Relaxed structures from a DFT study of a free-standing (001) film of 6 cation layers cut from monoclinic (P21/c) ZrO2; 2×1 cell, bare, doped with 1 Ba for Zr and 1 O vacancy per 54 Å² cell

They can include metastable forms, forms that only their symmetry keeps from distorting, and reference structures, such as a clean host or a free molecule. Many lattices were held, and may come from another functional. Learned potentials proposed many of the starting structures, and made any amorphous part.

A film (1 Ba, 47 O and 23 Zr atoms), relaxed in r2SCAN+rVV10:
71
Lattice="10.2594 0 0 0 5.2336 0 0 0 29.4" pbc="T T F"
O 9.264 1.516 7.001
O 4.028 4.385 7.095
O 6.887 4.356 7.071
O 1.058 4.133 7.238
Zr 8.08 0.367 8.023
Zr 5.507 3.403 8.049
Zr 0.113 2.705 8.162
Zr 2.568 4.889 8.306
O 1.674 1.524 8.649
O 6.725 1.769 8.606
O 8.992 4.005 9.167
O 3.905 3.643 9.496
O 3.881 0.969 9.629
O 9.16 1.358 9.673
O 6.36 4.092 9.821
O 1.256 3.853 9.899
Zr 2.633 2.323 10.539
Zr 7.633 2.509 10.498
Zr 10.009 5.027 10.866
Zr 4.821 5.004 10.96
O 6.386 1.167 11.346
O 1.275 1.061 11.38
O 8.43 3.945 11.831
O 3.277 3.881 11.993
O 3.705 1.311 12.243
O 8.821 1.355 12.193
O 0.549 4.203 12.679
O 5.736 4.16 12.697
Zr 7.301 0.259 13.133
Zr 2.147 0.213 13.197
Zr 9.547 2.833 13.53
Zr 4.389 2.85 13.596
O 0.912 1.626 13.981
O 6.013 1.601 13.992
O 7.988 3.965 14.495
O 2.835 3.961 14.6
O 8.418 1.297 14.781
O 3.28 1.282 14.878
O 0.088 3.599 15.38
O 5.214 3.636 15.422
Zr 1.727 2.396 15.842
Zr 6.859 2.411 15.761
Zr 9.134 5.045 16.157
Zr 3.951 5.008 16.275
O 0.537 0.95 16.579
O 5.566 1.027 16.635
O 7.523 3.965 17.129
O 2.402 3.894 17.242
O 7.971 1.406 17.357
O 2.87 1.337 17.547
O 9.928 4.267 17.981
O 4.752 4.244 18.198
Zr 6.405 0.31 18.422
Zr 1.355 0.141 18.488
Zr 8.593 2.94 18.718
Zr 3.522 2.773 19.022
O 10.215 1.622 19.099
O 5.122 1.5 19.419
O 7.095 4.07 19.764
O 7.675 1.412 19.937
O 1.981 3.894 19.892
O 2.273 1.298 20.122
O 9.498 3.754 20.562
Zr 0.603 2.33 20.804
Zr 6.282 2.563 21.137
O 4.328 3.101 21.171
Zr 8.182 5.172 21.453
Ba 3.841 0.199 21.754
O 9.876 1.038 21.964
O 6.359 0.842 22.1
O 7.386 3.621 22.399

A film (1 Ba, 47 O and 23 Zr atoms), relaxed in r2SCAN+rVV10:
71
Lattice="10.2594 0 0 0 5.2336 0 0 0 29.6" pbc="T T F"
O 9.241 1.447 7.01
O 4.015 4.341 7.084
O 6.876 4.297 7.051
O 1.056 4.046 7.227
Zr 8.046 0.306 8.03
Zr 5.49 3.35 8.027
Zr 0.088 2.642 8.162
Zr 2.549 4.824 8.3
O 6.693 1.714 8.603
O 1.626 1.442 8.677
O 8.983 3.955 9.156
O 3.89 3.574 9.483
O 3.85 0.906 9.623
O 9.124 1.306 9.687
O 6.351 4.055 9.789
O 1.247 3.804 9.89
Zr 2.611 2.263 10.537
Zr 7.599 2.457 10.499
Zr 4.808 4.945 10.945
Zr 9.995 4.968 10.858
O 6.366 1.11 11.345
O 1.236 1.029 11.417
O 8.432 3.882 11.813
O 3.275 3.819 11.982
O 3.684 1.241 12.234
O 8.8 1.283 12.221
O 0.565 4.097 12.637
O 5.751 4.07 12.65
Zr 7.287 0.186 13.143
Zr 2.125 0.147 13.193
Zr 9.552 2.767 13.523
Zr 4.395 2.785 13.575
O 5.996 1.517 13.989
O 0.852 1.491 14.064
O 8.007 3.886 14.461
O 2.843 3.895 14.583
O 8.397 1.222 14.839
O 3.254 1.236 14.854
O 0.148 3.622 15.319
O 5.251 3.612 15.363
Zr 6.862 2.35 15.773
Zr 1.711 2.341 15.857
Zr 9.128 4.938 16.18
Zr 3.953 4.961 16.219
O 5.542 1.02 16.636
O 0.399 1.039 16.754
O 7.636 3.789 17.066
O 2.432 3.869 17.221
O 7.927 1.233 17.48
O 2.851 1.307 17.492
O 10.041 4.018 17.945
O 4.792 4.22 18.077
Zr 6.282 0.323 18.446
Zr 1.343 0.139 18.505
Zr 8.781 2.704 18.722
Zr 3.489 2.814 18.984
O 10.02 1.141 19.443
O 5.167 1.651 19.419
O 7.293 4.067 19.553
O 1.919 3.86 19.847
O 2.352 1.277 20.043
O 7.531 1.443 20.271
O 9.552 3.482 20.604
O 4.473 3.664 20.818
Zr 6.283 3.003 20.915
Zr 0.902 2.312 21.11
Zr 8.701 5.199 21.154
O 10.207 0.743 22.116
O 7.227 4.222 22.185
Ba 2.874 5.047 22.237
O 2.009 2.761 22.59

A film (1 Ba, 47 O and 23 Zr atoms), relaxed in r2SCAN+rVV10:
71
Lattice="10.2594 0 0 0 5.2336 0 0 0 29.4" pbc="T T F"
O 9.273 1.538 6.975
O 4.035 4.4 7.048
O 6.897 4.379 7.039
O 1.059 4.156 7.204
Zr 8.089 0.388 7.994
Zr 5.515 3.422 8.007
Zr 0.123 2.728 8.135
Zr 2.578 4.91 8.262
O 1.687 1.548 8.607
O 6.734 1.79 8.568
O 8.998 4.025 9.144
O 3.915 3.666 9.448
O 3.897 0.991 9.576
O 9.168 1.377 9.65
O 6.369 4.108 9.787
O 1.262 3.874 9.862
Zr 2.646 2.347 10.49
Zr 7.641 2.531 10.466
Zr 10.01 5.041 10.842
Zr 4.836 5.035 10.917
O 1.286 1.075 11.336
O 6.403 1.189 11.31
O 8.43 3.96 11.814
O 3.294 3.906 11.935
O 3.722 1.339 12.178
O 8.834 1.37 12.186
O 0.557 4.204 12.641
O 5.734 4.216 12.684
Zr 2.161 0.226 13.128
Zr 7.31 0.286 13.129
Zr 4.419 2.857 13.545
Zr 9.539 2.857 13.51
O 0.895 1.621 13.948
O 6.066 1.666 13.94
O 2.853 3.974 14.519
O 7.985 3.979 14.489
O 3.295 1.293 14.769
O 8.431 1.306 14.81
O 0.098 3.649 15.352
O 5.194 3.581 15.432
Zr 1.722 2.412 15.749
Zr 6.896 2.441 15.785
Zr 3.959 5.043 16.174
Zr 9.123 5.039 16.186
O 5.678 0.941 16.505
O 0.462 1.039 16.618
O 2.417 3.905 17.112
O 7.546 3.976 17.142
O 2.853 1.359 17.341
O 8.021 1.425 17.457
O 9.938 4.24 18.056
O 4.714 4.401 18.159
Zr 6.458 0.255 18.336
Zr 1.302 0.277 18.462
Zr 3.493 2.81 18.727
Zr 8.82 2.802 18.927
O 5.256 1.75 19.064
O 0.043 1.587 19.377
O 6.97 3.874 19.747
O 2.146 4.056 19.714
O 2.601 1.298 19.885
O 7.614 1.239 20.133
O 9.357 3.848 20.823
Zr 5.927 2.301 21.004
O 4.125 3.172 20.996
Zr 3.517 5.14 21.086
Zr 7.745 4.764 21.358
O 5.5 0.47 21.671
Ba 1.192 2.581 21.672
O 6.975 3.29 22.401
O 2.235 5.216 22.425

A film (1 Ba, 47 O and 23 Zr atoms), relaxed in r2SCAN+rVV10:
71
Lattice="10.2594 0 0 0 5.2336 0 0 0 29.5" pbc="T T F"
O 9.258 1.616 7.005
O 6.901 4.466 7.041
O 4.037 4.494 7.062
O 1.065 4.222 7.216
Zr 8.07 0.471 8.026
Zr 5.518 3.514 8.015
Zr 0.113 2.809 8.154
Zr 2.575 4.989 8.276
O 1.667 1.618 8.635
O 6.72 1.881 8.605
O 9.002 4.115 9.16
O 3.919 3.741 9.459
O 3.887 1.069 9.588
O 9.151 1.468 9.681
O 6.379 4.227 9.779
O 1.265 3.959 9.877
Zr 2.642 2.427 10.503
Zr 7.629 2.624 10.499
Zr 4.833 5.115 10.924
Zr 10.015 5.131 10.854
O 1.282 1.165 11.362
O 6.378 1.293 11.358
O 8.44 4.063 11.824
O 3.299 3.987 11.945
O 3.716 1.409 12.193
O 8.816 1.478 12.209
O 5.776 4.224 12.637
O 0.561 4.289 12.654
Zr 2.156 0.302 13.146
Zr 7.312 0.359 13.14
Zr 4.444 2.928 13.538
Zr 9.531 2.96 13.549
O 5.988 1.617 14.048
O 0.893 1.711 13.97
O 2.873 4.027 14.518
O 7.991 4.078 14.494
O 3.285 1.334 14.799
O 8.421 1.427 14.8
O 5.24 3.718 15.36
O 0.136 3.801 15.396
Zr 1.747 2.512 15.728
Zr 6.851 2.451 15.853
Zr 4.013 5.095 16.178
Zr 9.057 5.173 16.205
O 0.424 1.316 16.653
O 5.485 1.101 16.758
O 7.517 3.995 17.1
O 2.426 3.987 17.156
O 7.842 1.302 17.321
O 2.9 1.47 17.412
O 4.824 4.056 18.085
Zr 1.429 0.234 18.235
O 9.851 4.823 18.15
Zr 6.5 0.109 18.407
Zr 3.489 2.865 18.931
Ba 9.247 2.594 19.011
O 4.7 1.214 19.599
O 1.371 1.606 19.797
O 2.407 4.429 19.801
O 7.016 3.917 19.913
O 7.406 1.154 20.036
O 4.338 3.292 20.992
O 9.796 4.215 20.994
Zr 4.013 0.019 21.207
Zr 6.189 2.427 21.156
Zr 0.755 0.483 21.436
Zr 7.97 4.976 21.559
O 5.764 0.608 22.052
O 9.355 1.182 22.163
O 2.51 0.412 22.381
O 7.209 3.4 22.495

A film (1 Ba, 47 O and 23 Zr atoms), relaxed in r2SCAN+rVV10:
71
Lattice="10.2594 0 0 0 5.2336 0 0 0 29.5" pbc="T T F"
O 9.022 1.468 7.015
O 6.692 4.328 7.011
O 3.825 4.369 7.031
O 0.867 4.044 7.182
Zr 7.825 0.332 8.037
Zr 5.299 3.382 7.978
Zr 10.142 2.672 8.144
Zr 2.354 4.842 8.249
O 6.473 1.746 8.612
O 1.407 1.448 8.654
O 8.795 3.995 9.137
O 3.704 3.587 9.421
O 3.652 0.919 9.563
O 8.899 1.346 9.7
O 6.173 4.12 9.729
O 1.06 3.836 9.845
Zr 2.42 2.283 10.481
Zr 7.375 2.493 10.506
Zr 9.802 4.992 10.827
Zr 4.621 4.974 10.895
O 1.02 1.083 11.398
O 6.152 1.151 11.377
O 8.254 3.912 11.797
O 3.104 3.84 11.899
O 3.494 1.259 12.162
O 8.579 1.307 12.244
O 5.61 4.026 12.555
O 0.398 4.086 12.573
Zr 1.934 0.172 13.129
Zr 7.09 0.183 13.162
Zr 4.222 2.796 13.508
Zr 9.372 2.795 13.501
O 0.589 1.436 14.101
O 5.737 1.416 14.086
O 2.752 3.986 14.437
O 7.843 3.865 14.46
O 3.037 1.32 14.735
O 8.181 1.215 14.867
O 0.04 3.742 15.255
O 5.17 3.691 15.255
Zr 6.711 2.384 15.775
Zr 1.42 2.286 15.853
Zr 3.839 5.049 16.024
Zr 9.016 4.972 16.258
O 5.23 1.334 16.833
O 10.198 1.351 16.935
O 2.591 3.623 16.945
O 7.437 3.829 17.099
O 2.648 1.097 17.239
O 7.707 1.18 17.535
O 9.923 3.974 17.897
O 4.745 4.319 17.98
Zr 3.933 2.431 18.115
Zr 8.93 2.437 18.601
Zr 6.407 0.028 18.703
Ba 1.661 4.865 19.052
O 5.344 1.733 19.469
O 7.804 3.994 19.66
O 10.249 1.401 19.846
O 2.833 2.287 19.879
O 7.691 1.395 20.304
O 5.333 4.574 20.593
Zr 4.171 0.98 21.117
O 0.246 3.971 21.088
Zr 6.593 3.019 21.183
Zr 8.925 5.229 21.321
Zr 0.968 2.124 21.45
O 2.399 0.739 21.924
O 5.239 2.036 22.282
O 7.714 4.078 22.361
O 9.806 1.319 22.489

A film (1 Ba, 47 O and 23 Zr atoms), relaxed in r2SCAN+rVV10:
71
Lattice="10.2594 0 0 0 5.2336 0 0 0 29.5" pbc="T T F"
O 9.2 1.518 6.988
O 3.983 4.405 7.02
O 6.853 4.381 6.998
O 1.021 4.118 7.177
Zr 8.006 0.379 8.009
Zr 5.466 3.43 7.968
Zr 0.059 2.718 8.123
Zr 2.522 4.897 8.24
O 1.602 1.517 8.613
O 6.66 1.8 8.576
O 8.958 4.031 9.126
O 3.875 3.653 9.421
O 3.836 0.983 9.538
O 9.087 1.386 9.669
O 6.341 4.164 9.72
O 1.223 3.873 9.838
Zr 2.595 2.336 10.466
Zr 7.566 2.55 10.466
Zr 9.97 5.041 10.823
Zr 4.79 5.035 10.878
O 1.229 1.087 11.341
O 6.333 1.211 11.33
O 8.41 3.955 11.789
O 3.264 3.906 11.907
O 3.676 1.327 12.139
O 8.77 1.353 12.212
O 5.754 4.125 12.56
O 0.539 4.176 12.601
Zr 2.13 0.216 13.113
Zr 7.244 0.269 13.117
Zr 4.39 2.858 13.503
Zr 9.516 2.854 13.493
O 5.943 1.55 14.021
O 0.843 1.583 13.959
O 2.848 3.955 14.49
O 7.966 3.979 14.456
O 3.274 1.303 14.725
O 8.331 1.312 14.842
O 0.093 3.687 15.292
O 5.273 3.727 15.264
Zr 1.722 2.406 15.718
Zr 6.791 2.428 15.802
Zr 9.046 5.003 16.12
Zr 3.989 5.063 16.185
O 0.3 1.116 16.592
O 5.531 1.191 16.788
O 2.369 3.961 17.033
O 7.565 3.893 17.14
O 2.745 1.289 17.248
O 7.965 1.291 17.547
O 4.911 4.295 17.934
O 9.982 4.098 17.959
Zr 1.293 0.155 18.162
Zr 6.422 0.162 18.489
Zr 8.8 2.706 18.814
Ba 3.375 2.871 19.167
O 0.142 1.451 19.287
O 7.379 3.917 19.777
O 5.185 1.208 19.885
O 2.315 0.135 19.992
O 7.799 1.306 20.335
O 9.932 3.454 20.75
Zr 0.849 1.756 21.194
O 4.777 3.804 21.185
Zr 4.072 0.418 21.412
Zr 6.36 2.554 21.393
Zr 8.602 4.838 21.375
O 2.663 1.88 21.903
O 9.996 0.693 22.315
O 5.514 1.193 22.512
O 7.524 3.721 22.506

A film (1 Ba, 47 O and 23 Zr atoms), relaxed in r2SCAN+rVV10:
71
Lattice="10.2594 0 0 0 5.2336 0 0 0 29.4" pbc="T T F"
O 8.761 1.456 6.997
O 3.569 4.314 7.066
O 6.429 4.295 7.052
O 0.595 4.053 7.185
Zr 7.587 0.312 8.035
Zr 5.043 3.353 8.034
Zr 9.902 2.643 8.13
Zr 2.093 4.82 8.267
O 1.197 1.451 8.613
O 6.227 1.708 8.653
O 8.537 3.949 9.157
O 3.454 3.587 9.471
O 3.41 0.914 9.6
O 8.671 1.306 9.664
O 0.815 3.799 9.817
O 5.923 4.092 9.789
Zr 2.156 2.267 10.498
Zr 7.15 2.442 10.52
Zr 9.526 4.926 10.838
Zr 4.37 4.97 10.933
O 0.782 0.996 11.338
O 5.875 1.175 11.476
O 7.981 3.859 11.844
O 2.86 3.808 11.937
O 8.356 1.22 12.141
O 3.211 1.242 12.22
O 0.205 3.906 12.489
O 5.361 4.014 12.592
Zr 1.606 0.117 13.112
Zr 6.891 0.148 13.164
Zr 9.184 2.648 13.524
Zr 3.953 2.818 13.494
O 0.116 1.006 13.978
O 5.275 1.248 14.257
O 7.689 3.92 14.516
O 7.76 1.41 14.639
O 2.66 4.189 14.553
O 2.691 1.552 14.83
O 0.098 3.22 15.19
O 4.995 3.671 15.204
Zr 4.093 0.27 15.73
Zr 6.553 2.561 15.829
Ba 9.293 0.045 16.105
Zr 1.75 2.888 16.191
O 5.774 0.919 16.813
O 3.115 4.27 17.166
O 0.666 1.536 17.375
O 3.279 1.642 17.36
O 8.074 1.81 17.616
O 5.975 3.743 17.662
O 0.674 3.996 17.892
Zr 1.978 0.339 18.485
Zr 6.776 0.291 18.568
Zr 4.239 3.114 18.647
Zr 9.64 2.576 18.795
O 8.336 4.204 19.157
O 5.475 1.63 19.468
O 0.446 0.929 19.844
O 3.154 4.447 19.755
O 2.91 1.826 19.927
O 8.071 1.404 20.211
O 5.635 4.328 20.194
O 0.188 3.432 20.685
Zr 4.263 0.613 21.017
Zr 6.754 2.776 21.014
Zr 9.196 5.028 21.09
Zr 1.315 1.865 21.486
O 5.564 1.711 22.092
O 7.862 3.986 22.071
O 2.803 0.82 22.311
O 10.166 0.91 22.403

A film (1 Ba, 47 O and 23 Zr atoms), relaxed in r2SCAN+rVV10:
71
Lattice="10.2594 0 0 0 5.2336 0 0 0 29.3" pbc="T T F"
O 6.335 4.499 6.995
O 8.586 1.681 7.053
O 0.753 3.825 7.247
O 3.491 4.728 7.185
Zr 4.93 3.616 7.997
Zr 7.359 0.562 8.071
Zr 9.719 2.775 8.257
Zr 1.958 4.891 8.401
O 5.957 1.94 8.757
O 8.599 4.386 8.948
O 0.679 1.266 9.108
O 3.302 3.616 9.504
O 3.151 0.972 9.738
O 8.364 1.658 9.718
O 5.791 4.402 9.693
O 0.705 3.876 9.939
Zr 9.505 0.072 10.708
Zr 1.987 2.339 10.673
Zr 6.808 2.658 10.653
Zr 4.207 5.027 11.004
O 7.93 4.18 11.529
O 5.66 1.243 11.62
O 0.514 1.45 11.848
O 2.828 3.737 12.037
O 8.191 1.47 12.122
O 3.081 1.133 12.339
O 5.471 3.851 12.354
O 0.035 4.244 12.446
Zr 6.983 0.083 13.088
Zr 1.532 0.005 13.399
Zr 9.422 2.579 13.394
Zr 4.157 2.649 13.456
O 5.449 1.085 14.314
O 7.899 3.771 14.293
O 7.993 1.243 14.535
O 0.446 1.371 14.487
O 3.005 4.13 14.499
O 0.527 3.852 14.849
O 3.004 1.475 14.93
O 5.32 3.579 15.059
Zr 6.82 2.389 15.725
Zr 4.317 0.021 15.777
Zr 1.707 2.699 15.926
Ba 9.166 5.106 16.248
O 6.244 0.658 16.817
O 8.458 2.416 17.039
O 3.1 3.893 17.093
O 0.813 1.408 17.277
O 3.542 1.181 17.434
O 5.814 3.469 17.666
O 0.642 3.875 17.808
Zr 2.008 0.095 18.402
Zr 9.703 2.474 18.646
Zr 4.141 2.802 18.634
Zr 6.59 5.08 18.674
O 8.267 3.993 19.159
O 5.408 1.339 19.502
O 0.411 0.766 19.728
O 3.1 4.222 19.744
O 8.029 1.202 19.939
O 2.85 1.59 19.904
O 5.553 4.009 20.236
O 0.209 3.309 20.589
Zr 4.182 0.371 21.036
Zr 6.75 2.466 20.979
Zr 9.159 4.84 20.982
Zr 1.246 1.7 21.39
O 7.874 3.728 21.971
O 5.622 1.346 22.08
O 2.73 0.7 22.305
O 10.042 0.8 22.288

A film (1 Ba, 47 O and 23 Zr atoms), relaxed in r2SCAN+rVV10:
71
Lattice="10.2594 0 0 0 5.2336 0 0 0 29.5" pbc="T T F"
O 6.014 4.778 6.998
O 8.419 1.76 7.211
O 3.244 0.01 7.369
O 0.434 4.085 7.385
Zr 4.577 3.878 7.98
Zr 7.05 0.741 8.158
Zr 9.47 2.952 8.385
Zr 1.695 5.1 8.557
O 5.795 2.292 8.67
O 8.134 4.395 9.102
O 0.397 1.461 9.307
O 2.866 3.529 9.29
O 5.477 4.734 9.642
O 8.085 1.725 9.928
O 0.386 4.032 10.034
O 2.771 0.962 10.203
Zr 6.691 3.168 10.505
Zr 9.338 0.295 10.831
Zr 1.69 2.624 10.847
Zr 4.242 0.165 11.236
O 5.433 1.82 11.472
O 8.152 4.082 11.679
O 0.725 0.992 12.045
O 3.135 3.704 11.989
O 5.735 4.208 12.248
O 8.5 1.204 12.535
O 0.637 3.528 12.543
O 3.513 0.863 13.1
Zr 4.707 2.676 13.345
Zr 7.34 4.965 13.473
Zr 1.854 4.79 13.553
Zr 9.905 2.169 13.692
O 6.081 1.289 14.148
O 8.491 3.556 14.382
O 3.135 3.356 14.605
O 1.192 1.228 14.694
O 5.956 3.727 14.735
O 8.576 0.938 15.105
O 0.645 3.902 15.146
Zr 7.132 2.38 15.786
Ba 4.401 0.117 15.853
Zr 1.754 2.678 16.391
Zr 9.527 4.903 16.478
O 8.462 3.269 17.048
O 6.243 1.217 17.07
O 0.557 1.222 17.272
O 2.919 4.055 17.375
O 3.119 1.55 17.533
O 5.599 3.875 17.763
O 0.519 3.774 17.901
O 8.519 0.64 17.971
Zr 1.923 0.171 18.639
Zr 6.701 0.014 18.769
Zr 9.399 2.336 18.872
Zr 4.126 2.97 18.853
O 5.363 1.422 19.603
O 7.976 3.664 19.596
O 0.324 0.711 19.896
O 2.975 4.262 19.943
O 2.79 1.613 20.059
O 7.924 1.082 20.404
O 5.447 4.064 20.445
O 0.081 3.207 20.689
Zr 4.171 0.425 21.195
Zr 6.69 2.565 21.208
Zr 9.079 4.752 21.255
Zr 1.192 1.655 21.559
O 5.491 1.444 22.262
O 7.829 3.697 22.329
O 2.685 0.692 22.454
O 10.078 0.671 22.502
